InRhZr2Sc2 [P4/mmm, #123] / r2SCAN / formation energy from the elements -0.54 eV per atom
Pd2SrAs2(105) [I4/mmm, #139] / PBEsol / surface formation energy 0.78 J/m2
monoclinic BiBaO3 [C2/m, #12] / r2SCAN+rVV10 / G-modulus 44 GPa / Young's modulus (Y) 119 GPa
ordered In0.5Ga1.5GeS(101) [C2, #5] / r2SCAN / surface formation energy 0.66 J/m2
Nb3HfGe4Sb3Te [P4mm, #99] / PBEsol / G-modulus 81 GPa / Young's modulus (Y) 200 GPa
HgCuLiSiS4 [I-4, #82], Ni substitutional on Cu / r2SCAN, against HSE06's band edges / donor energy level below the bottom of the conduction band 0.91 eV / depth of the defect's deepest level from the nearer band edge 0.91 eV / acceptor-related emission peak energy 0.94 eV / classical barrier for nonradiative carrier capture 0.93 eV
AlGaTe3 [Cm, #8] / HSE06 / calculated direct band gap 1.26 eV / calculated energy gap including spin-orbit interaction 1.03 eV / mass density 4.90 g cm⁻³ / energy relative to competing phases 19 meV/atom
TaAsO5 [C2, #5] / r2SCAN, harmonic / minimum optical phonon frequency at q = 0 (r2SCAN, imaginary given as negative) 94 cm-1 / maximum Γ-point phonon frequency ω_max (r²SCAN, no non-analytic term correction) 1020 cm-1 / lowest cell-doubling phonon frequency (r2SCAN, negative if imaginary) 31 cm-1 / softest unstable phonon frequency calculated with the r2SCAN functional (negative, or 0 if there is none) 0 cm-1 / maximum phonon wavenumber at the r2SCAN level 1038 cm-1 / first moment of the normalized r2SCAN phonon density of states 407 cm-1
Pt3Sm2Ge5 [Ibam, #72] / r2SCAN / cell volume per atom 18.9 Å³ per atom
Ga17La6Ca6TlO6S36 [P1, #1] / HSE06 / calculated bandgap energy 3.47 eV
Hf6C2N5 [C2/m, #12] / r2SCAN / net spin moment 0.00 Bohr magnetons per atom
TaSr2TlO6 [P2_1/c, #14] / r2SCAN / mass density 7.79 g cm⁻³ / energy relative to competing phases -7 meV/atom / cohesive energy (E_coh) 5.72 eV per atom
HfGeO4 [C2, #5] / r2SCAN / formation energy from the elements -2.78 eV per atom
Ni3(Se2O7)(SeO4)2 [C2/m] / r2SCAN+U+rVV10 / mass density 4.43 g cm⁻³ / energy relative to competing phases 28 meV/atom
Mg8TiHg7 [Pmm2] / r2SCAN / net spin moment 0.00 Bohr magnetons per atom
Zr16Hf4O37S [P1, #1] / r2SCAN / B0 185 GPa